Calculated properties

Calculations on half-Heusler TiPtGe (F-43m) with r2SCAN yield an average volume per atom of 18 Å3/atom. With r2SCAN, we obtain for AsSeS (C2/m, No. 12) an average volume per atom of 24 Å3/atom.